Within DFT-r2SCAN, an O atom (bonded to 2 In and 1 Zn; 3.50 Å from the defect) at interstitial H (charge -1; as a hydroxyl; nearest metals Zn at 2.7 Å, In at 2.8 Å, In at 2.8 Å, In at 2.8 Å and Zn at 2.9 Å) in a-InGaZnO (In:Ga:Zn = 5:1:3) (remark: such values missed their lab check; a learned potential made the glass; it may ionize in a larger cell; metals trap two of the electrons, and in HSE06 such forms are almost never as stable as charge +1; includes a lasting rearrangement of the glass) is found to have a nuclear quadrupole coupling constant C_Q of ¹⁷O of 5.16 MHz and a η (EFG) of 0.35.